Ni14RuGa (space group Amm2, no. 38) by r2SCAN -> Fermi-level density of states 1.14 per eV per atom
Pd8Cu2In (space group C2/m, no. 12) by r2SCAN -> Fermi-level density of states 0.68 per eV per atom
Zr4Ga2Al9Si (space group Pmmm, no. 47) by r2SCAN -> Fermi-level density of states 0.27 per eV per atom
Cu7Au3Al4 (space group C2/m, no. 12) by r2SCAN -> Fermi-level density of states 0.28 per eV per atom
MgScTa2N4 (space group P2/m) by r2SCAN -> Fermi-level density of states 0.31 per eV per atom
ScPd4Au5 (space group P-1, no. 2) by r2SCAN -> Fermi-level density of states 0.30 per eV per atom
SrPdPtGa2 (space group P4/nmm, no. 129) by r2SCAN -> Fermi-level density of states 0.46 per eV per atom
EuCo2Al9 (space group P6/mmm, no. 191) by r2SCAN -> Fermi-level density of states 0.16 per eV per atom
ZrTiSe4 (space group P2/m) by r²SCAN+rVV10 -> Fermi-level density of states 0.026 per eV per atom
Ba2ScGeO6 (space group Fm-3m) by r2SCAN -> Fermi-level density of states 0.50 per eV per atom
YSc4S6 (space group Cmcm, no. 63) by r2SCAN -> Fermi-level density of states 0.34 per eV per atom
Ga3Ge (space group P4/mmm, no. 123) by r2SCAN -> Fermi-level density of states 0.39 per eV per atom
EuCdSn (space group P63mc, no. 186) by r2SCAN -> Fermi-level density of states 0.14 per eV per atom
Sr2YS3 (space group P-3m1) by r2SCAN -> Fermi-level density of states 0.23 per eV per atom
Ta2PdPt (space group Cmmm) by r2SCAN -> Fermi-level density of states 0.63 per eV per atom
YMg14Cu (space group Amm2, no. 38) by r2SCAN -> Fermi-level density of states 0.42 per eV per atom
Ta2Nb5Mo (space group I4/mmm, no. 139) by r2SCAN -> Fermi-level density of states 1.21 per eV per atom
ScGa2Al6 (space group C2/m, no. 12) by r2SCAN -> Fermi-level density of states 0.44 per eV per atom
Ca3Ni6Sn5 (space group Immm, no. 71) by r2SCAN -> Fermi-level density of states 0.60 per eV per atom
TiTa (space group P4/nmm) by r2SCAN -> Fermi-level density of states 1.25 per eV per atom
Mn2Fe2Ni2GaAl (space group P-4m2, no. 115) by r2SCAN -> Fermi-level density of states 0.58 per eV per atom
SmScSi (space group I4/mmm, no. 139) by r2SCAN -> Fermi-level density of states 0.52 per eV per atom
CrV3O10 (space group P-4m2, no. 115) by r²SCAN+U+rVV10 -> Fermi-level density of states 0.22 per eV per atom
PdAu2Zn8 (space group Imm2, no. 44) by r2SCAN -> Fermi-level density of states 0.25 per eV per atom
ZrTi6Ge4 (space group R-3m, no. 166) by r2SCAN -> Fermi-level density of states 0.70 per eV per atom
La2PtCu3Sn4 (space group P-4m2, no. 115) by r2SCAN -> Fermi-level density of states 0.41 per eV per atom
LaCo2SbAs (space group P4/nmm, no. 129) by r2SCAN -> Fermi-level density of states 0.41 per eV per atom
ZrPdP (space group Pnma, no. 62) by r2SCAN -> Fermi-level density of states 0.45 per eV per atom
TiNb2B6 (space group P6/mmm, no. 191) by r2SCAN -> Fermi-level density of states 0.24 per eV per atom
Ba12P6N (space group R-3) by r²SCAN+rVV10 -> Fermi-level density of states 0.39 per eV per atom
In3Ga (space group Pmmn, no. 59) by r2SCAN -> Fermi-level density of states 0.40 per eV per atom
Rh5Cu (space group Cm, no. 8) by r2SCAN -> Fermi-level density of states 1.40 per eV per atom